Task: estimate the PET-OMAD-S (machine-learned potential) result for Hf5MgN6 (space group No. 12).
Answer: isotropic shear modulus μ (Hill approximation) 166.5 GPa, Young's modulus (Voigt–Reuss–Hill average) 402.7 GPa, ν (Hill average) 0.209, longitudinal sound velocity vl (polycrystalline) 6.057 km/s, S-wave velocity of the polycrystalline material 3.673 km/s and Debye temperature derived from elastic moduli 539.8 K

Task: estimate the hybrid DFT (HSE06) result for AlAs2Ga2InP2 (space group No. 42).
Answer: isotropic shear modulus μ (Hill approximation) 45.16 GPa, Young's modulus (Voigt–Reuss–Hill average) 113.0 GPa, mixing energy relative to Ga3AlP2As2 and In3AlP2As2 in the Fmm2 structure 9.325 meV/atom, ν (Hill average) 0.251, calculated Vickers hardness (empirical relation) 6.820 GPa and longitudinal sound velocity vl (polycrystalline) 5.507 km/s

Task: estimate the DFT (PBEsol) result for Sc6AlN7 (space group Immm).
Answer: isotropic shear modulus μ (Hill approximation) 162.8 GPa, Young's modulus (Voigt–Reuss–Hill average) 390.5 GPa and ν (Hill average) 0.199

Q: What does PET-OMat-S (machine-learned potential) give for rock-salt PSc?
A: The isotropic shear modulus μ (Hill approximation) is 58.98 GPa, the Young's modulus (Voigt–Reuss–Hill average) is 145.4 GPa, the elastic stiffness coefficient c11 is 205.1 GPa, the elastic stiffness coefficient c12 is 33.25 GPa, the elastic stiffness coefficient c44 is 45.67 GPa and the ν (Hill average) is 0.232.

Task: estimate the PET-MAD-S 1.6 (machine-learned potential) result for PS4Sr (space group No. 2).
Answer: isotropic shear modulus μ (Hill approximation) 10.00 GPa, Young's modulus (Voigt–Reuss–Hill average) 26.14 GPa, ν (Hill average) 0.307, longitudinal sound velocity vl (polycrystalline) 3.653 km/s, S-wave velocity of the polycrystalline material 1.927 km/s and Debye temperature derived from elastic moduli 218.3 K

Task: estimate the PET-OMat-S (machine-learned potential) result for Ge4S6SeTe (space group No. 160).
Answer: isotropic shear modulus μ (Hill approximation) 23.44 GPa, Young's modulus (Voigt–Reuss–Hill average) 60.30 GPa, elastic stiffness coefficient c11 77.71 GPa, elastic stiffness coefficient c12 28.59 GPa, elastic stiffness coefficient c13 28.34 GPa and elastic stiffness coefficient c33 99.42 GPa

Task: estimate the Stillinger-Weber (force field) result for CdHg4Te8Zn3 (space group No. 8).
Answer: isotropic shear modulus μ (Hill approximation) 17.44 GPa, Young's modulus (Voigt–Reuss–Hill average) 46.57 GPa, Γ-point frequency of the computational cell's topmost phonon branch 265.2 cm^-1, mixing energy relative to CdHgTe2 and ZnHgTe2 in the P3m1 structure 1.738 meV/atom, ν (Hill average) 0.335 and longitudinal sound velocity vl (polycrystalline) 3.169 km/s

Q: What does PET-MAD-S 1.6 (machine-learned potential) give for Cu2HfS3 (space group P21/m)?
A: The isotropic shear modulus μ (Hill approximation) is 27.28 GPa, the Young's modulus (Voigt–Reuss–Hill average) is 70.26 GPa, the ν (Hill average) is 0.288, the longitudinal sound velocity vl (polycrystalline) is 3.959 km/s, the S-wave velocity of the polycrystalline material is 2.162 km/s and the Debye temperature derived from elastic moduli is 268.8 K.

Q: What does PET-OMAD-S (machine-learned potential) give for Br6Tl2W (space group No. 87)?
A: The isotropic shear modulus μ (Hill approximation) is 5.36 GPa, the Young's modulus (Voigt–Reuss–Hill average) is 14.64 GPa, the elastic stiffness coefficient c11 is 30.82 GPa, the elastic stiffness coefficient c12 is 9.20 GPa, the elastic stiffness coefficient c13 is 14.26 GPa and the elastic stiffness coefficient c33 is 24.73 GPa.

Task: estimate the r2SCAN+rVV10 result for Ge4TeSe3 (space group Pm-3m).
Answer: isotropic shear modulus μ (Hill approximation) 49.55 GPa, Young's modulus (Voigt–Reuss–Hill average) 117.5 GPa, ν (Hill average) 0.186, longitudinal sound velocity vl (polycrystalline) 4.654 km/s, S-wave velocity of the polycrystalline material 2.891 km/s and Debye temperature derived from elastic moduli 333.9 K

Q: What does PET-OMAD-S (machine-learned potential) give for GePbSi5Sn (space group No. 8)?
A: The isotropic shear modulus μ (Hill approximation) is 31.21 GPa, the Young's modulus (Voigt–Reuss–Hill average) is 80.72 GPa, the Γ-point frequency of the computational cell's topmost phonon branch is 437.1 cm^-1, the ν (Hill average) is 0.293, the longitudinal sound velocity vl (polycrystalline) is 4.786 km/s and the S-wave velocity of the polycrystalline material is 2.588 km/s.

Task: estimate the MEAM (force field) result for Co20FeMnNi2 (space group No. 38).
Answer: isotropic shear modulus μ (Hill approximation) 84.39 GPa, Young's modulus (Voigt–Reuss–Hill average) 222.2 GPa, Γ-point frequency of the computational cell's topmost phonon branch 310.0 cm^-1, mixing energy relative to FeCo10Ni and MnCo10Ni in the Pmm2 structure -2.045 meV/atom, ν (Hill average) 0.317 and longitudinal sound velocity vl (polycrystalline) 5.990 km/s